Computed values

At the rigid-ion Morse (force field) level, Sr2ZrTiO6 [P4/mmm] shows a lowest optical phonon at the zone centre (negative if imaginary) of -79.43 cm⁻¹.
According to rigid-ion Morse (force field), ZrZn2GeO6 [R3] has a lowest optical phonon at the zone centre (negative if imaginary) of 131.1 cm⁻¹.
At the PBE+U level, rutile-type VF2 shows a lowest optical phonon at the zone centre (negative if imaginary) of 20.03 cm⁻¹.
According to RPBE, ordered Ga0.5Al0.5Bi [P-4m2] (+2% uniaxial strain along [001]) has a lowest optical phonon at the zone centre (negative if imaginary) of 38.90 cm⁻¹.
According to PBE+D3(BJ), InTe (indium telluride) [R3m] has a lowest optical phonon at the zone centre (negative if imaginary) of 33.00 cm⁻¹.
At the PBE+D3(BJ) level, ordered W0.5Mo0.5SSe [P-6m2] (+2.4% biaxial strain in the (0001) plane) shows a lowest optical phonon at the zone centre (negative if imaginary) of 30.43 cm⁻¹.
At the SevenNet-l3i5 (machine-learned potential) level, intermetallic RuCo [Cmmm] (remark: doubtful: it relaxed to a cell whose proportions differ from the given one's by over 8%) shows a lowest optical phonon at the zone centre (negative if imaginary) of -81.13 cm⁻¹.
According to GGA-PBEsol, MgCdZn2O4 [P3m1] has a lowest optical phonon at the zone centre (negative if imaginary) of 45.46 cm⁻¹.